Computed values

With HSE06@PBE, we obtain for SnPtS4 (#10) a computed bandgap of 1.29 eV.

With DFT-PBEsol, we obtain for CsKBrI (P4mm) an a of 4.998 angstrom, a unit-cell parameter c of 7.470 angstrom, a mass density of 3.371 g/cm³, an average distance from each atom to its closest neighbor of 3.415 angstrom, a shortest bond length from Cs to its first coordination sphere of 3.542 angstrom and a longest Cs bond length in the first coordination shell of 3.747 angstrom.